First-principles data

Within a learned potential, quasi-harmonic to first order, on a structure that the potential relaxed and DFT didn't, MgTiO2 in P63/mmc is found to have an average linear thermal expansion coefficient at 300 K (machine-learning potential) of 8.0 ppm/°C, an average linear CTE (300–1000 K, MLIP) of 10.1 ppm/°C, a thermodynamic Grüneisen parameter at 300 K computed with a machine-learned interatomic potential of 1.52, a thermal pressure coefficient at 300 K from a machine-learning potential of 4.88 MPa/K, a MLIP-predicted coefficient of thermal expansion α_a at 300 K of 8.0 ppm/°C and a linear thermal expansion coefficient along the b axis at 300 K from a machine-learned potential of 8.0 ppm/°C. Al₆O₁₆TaV₃ in P1̄, triclinic was studied in a learned potential, quasi-harmonic to first order, on a structure that the potential relaxed and DFT didn't, where its average linear thermal expansion coefficient at 300 K (machine-learning potential) equals 5.3 ppm/°C, its average linear CTE (300–1000 K, MLIP) equals 7.1 ppm/°C, its thermodynamic Grüneisen parameter at 300 K computed with a machine-learned interatomic potential equals 1.24 and its thermal pressure coefficient at 300 K from a machine-learning potential equals 3.73 MPa/K. Within a learned potential, quasi-harmonic to first order, on a structure that the potential relaxed and DFT didn't, WRe4OsC3 in P63mc is found to have an average linear thermal expansion coefficient at 300 K (machine-learning potential) of 3.9 ppm/°C, an average linear CTE (300–1000 K, MLIP) of 4.6 ppm/°C, a thermodynamic Grüneisen parameter at 300 K computed with a machine-learned interatomic potential of 1.68, a thermal pressure coefficient at 300 K from a machine-learning potential of 4.73 MPa/K, a MLIP-predicted coefficient of thermal expansion α_a at 300 K of 3.6 ppm/°C and a linear thermal expansion coefficient along the b axis at 300 K from a machine-learned potential of 3.6 ppm/°C. Within a learned potential, quasi-harmonic to first order, on a structure that the potential relaxed and DFT didn't, CuGaNiSc in F4̄3m, cubic is found to have an average linear thermal expansion coefficient at 300 K (machine-learning potential) of 16.0 ppm/°C, an average linear CTE (300–1000 K, MLIP) of 16.6 ppm/°C, a thermodynamic Grüneisen parameter at 300 K computed with a machine-learned interatomic potential of 2.16, a thermal pressure coefficient at 300 K from a machine-learning potential of 5.98 MPa/K, a MLIP-predicted coefficient of thermal expansion α_a at 300 K of 16.0 ppm/°C and a linear thermal expansion coefficient along the b axis at 300 K from a machine-learned potential of 16.0 ppm/°C. Within a learned potential, quasi-harmonic to first order, on a structure that the potential relaxed and DFT didn't, N₄Nb₃Ta in P6̄m2, hexagonal is found to have an average linear thermal expansion coefficient at 300 K (machine-learning potential) of 4.1 ppm/°C, an average linear CTE (300–1000 K, MLIP) of 5.2 ppm/°C, a thermodynamic Grüneisen parameter at 300 K computed with a machine-learned interatomic potential of 1.48, a thermal pressure coefficient at 300 K from a machine-learning potential of 4.14 MPa/K, a MLIP-predicted coefficient of thermal expansion α_a at 300 K of 4.3 ppm/°C and a linear thermal expansion coefficient along the b axis at 300 K from a machine-learned potential of 4.3 ppm/°C.